| Compound | Symmetry | Method | Remark | Top optical phonon [cm⁻¹] |
|---|---|---|---|---|
| tetragonal TaFe$_2$Al | P4/mmm | HSE06 hybrid DFT | without LO-TO splitting | 398 |